First-principles data

Ga4Al3NAs6 in R3m | TASK | calculated band gap: 0.00 eV
V$_{2}$MoSi in Ama2 | DFT (LDA) | calculated band gap: 0.00 eV
ordered W$_{0.5}$Mo$_{0.5}$Pt in P4/mmm | HSE12s | calculated band gap: 0.00 eV
Zr$_{3}$MnAl$_{3}$Si$_{2}$ in P$\bar{6}$2m | PBEsol+DMFT | calculated band gap: 0.00 eV
NbW$_{5}$Mo$_{2}$ in P4$_{2}$/mmc | r²SCAN+rVV10 | calculated band gap: 0.00 eV
Ba$_{3}$FeSn$_{2}$O$_{9}$ in P$\bar{3}$m1 | LDA+U | calculated band gap: 0.00 eV
AuPd$_{2}$NiSn$_{2}$ in P3m1 | DFT-HSE06 | calculated band gap: 0.00 eV
Pd$_{3}$Ga in Pm$\bar{3}$m | DFT-HSE06 | calculated band gap: 0.00 eV